[HSE06 hybrid DFT] MgTe (P4_2/mnm), (100) surface plane, 3.9 Å film: electron affinity = 2.7 eV
[optB88-vdW] Pb2CdTe3 (P-3m1), (10-10) surface plane, 11.6 Å film: ionization energy = 4.8 eV
[GGA-PBEsol] InAlPSb (P2_1/m), neutral antisite phosphorus on the antimony sublattice, 32-atom cell: mean outward displacement of first-shell atoms from the defect site = -0.244 Å, maximum atomic displacement in the host lattice = 0.638 Å
[HSE06 hybrid DFT] TaNb2VN4 (P-6m2), (11-20) surface plane, 4.3 Å film: computed bandgap energy = 0.0 eV
[GGA-PBEsol] HfCo2Al5 (I4/mmm), platinum atom occupying a cobalt lattice site, 1 in 8: density of states N(E) averaged over approximately E_F ± 0.4 eV = 0.427 states/eV per atom
[r2SCAN meta-GGA] YRh2As2 (P4/nmm), (100) surface plane, 4.2 Å film: work function Φ = 4.3 eV
[HISS] Mg2IrAl3 (R-3m), manganese atom occupying an iridium lattice site, 1 in 8: density of states N(E) averaged over approximately E_F ± 0.4 eV = 0.275 states/eV per atom, spin polarization ratio near the Fermi energy = 2.41 %, net μ_spin per cell = 3.716 μ_B, largest single-site spin moment (m_max) = 4.006 μ_B
[r2SCAN-L] RuAg2Zn5 (Fmmm), neutral silver vacancy, 32-atom cell, from the pure elements (remark: doubtful: it includes the strain energy of another functional's geometry): energy of formation = 0.2 eV
[PBEsol+DMFT] MnPdAl2 (P4/mmm), (110) surface plane, 4.0 Å film: largest local d moment surviving at long times in the paramagnet = 3.174 μ_B, maximum instantaneous local moment of a d shell = 3.389 μ_B
[rev-vdW-DF2] Ti4SnPN2 (P-6m2), (11-20) surface plane, 7.8 Å film: work function Φ = 3.7 eV
[BEEF-vdW] HfCu2In (Fm-3m) (remark: doubtful: it includes the strain energy of another functional's geometry): formation energy = -0.1 eV per atom
[PET-MAD-S 1.6 (machine-learned potential)] LaZnGa3 (I4mm), neutral Zn interstitial, 25-atom cell, from the pure elements: energy of formation = 2.5 eV
[PET-OMat-S+D3(BJ) (machine-learned potential)] MgCd2ZnSe4 (P-42m), neutral magnesium vacancy, 32-atom cell, from the pure elements: energy of formation = 4.5 eV
[r2SCAN meta-GGA] Mg2B (P-3m1): formation energy = -0.1 eV per atom
[WC] NbN (I4_1md), (110) surface plane, 7.1 Å film (remark: doubtful: it includes the strain energy of another functional's geometry): E_surf = 3.1 J m-2
[GGA-PBEsol] MgScRhPd, film, in (110) orientation,, about 11 Å thick, with Cd for the outermost Mg: density of states N(E) averaged over approximately E_F ± 0.2 eV = 0.438 states/eV per atom
[HSE06 hybrid DFT] Cd3Zn2S3Te2 (Cm): shortest interatomic distance = 2.347 Å
[vdW-DF-cx] Pt2Pd7 (P-62m), (10-10) surface plane, 19.7 Å film: work function Φ = 5.5 eV
[PET-OMat-S (machine-learned potential)] Co5Ga4Al (P4/mmm): bulk modulus B_0 = 172 GPa
[r2SCAN meta-GGA] CaRhSb2 (P4/nmm), (100) surface, 10.8 Å film: nearest-neighbor distance averaged over all atoms = 2.809 Å, film thickness (nucleus to nucleus) = 9.156 Å, shortest interatomic distance = 2.497 Å
[r2SCAN meta-GGA] SrAuZn2Sn (I4mm): formation energy = -0.5 eV per atom
[GGA-PBEsol] CoAg3Cu2 (C2/m), (100) surface plane, 16.4 Å film: computed bandgap energy = 0.0 eV
[r2SCAN meta-GGA] Ti4Fe3RuAl8 (P-43m): average electron effective mass = 3.81 mₑ
[r2SCAN+D3(BJ)] Ta5WRu4 (P4/mmm): V/N = 16 Å³ per atom
[PET-OMat-S (machine-learned potential)] CoNiZn2 (Fm-3m): bulk modulus B_0 = 153 GPa
[GGA-PBEsol] ScZrIn (P63/mmc), (10-10) surface, 8.6 Å film: E_surf = 1.5 J m-2
[HISS+SOC] Zn2NBr (Pna2_1), (100) surface plane, 9.3 Å film (remark: doubtful: it includes the strain energy of another functional's geometry): E_surf = 0.7 J m-2
[HSE06 hybrid DFT] Mo3MnGa2C2 (P3m1), (11-20) surface plane, 7.5 Å film: computed bandgap energy = 0.0 eV
[r2SCAN meta-GGA] Ba3Ga2Ge2 (Immm), (010) surface, 5.0 Å film: E_surf = 0.7 J m-2
[GGA-PBEsol] TaVSi (P4/nmm), (100) surface plane, 12.3 Å film: density of states N(E) averaged over approximately E_F ± 0.2 eV = 0.751 states/eV per atom
[mBEEF] MgHfNi4 (F-43m), neutral hafnium vacancy, 24-atom cell: density of states N(E) averaged over approximately E_F ± 0.4 eV = 0.817 states/eV per atom
[HISS] Ca2AuGa (Amm2), (010) surface plane, 6.1 Å film: computed bandgap energy = 0.0 eV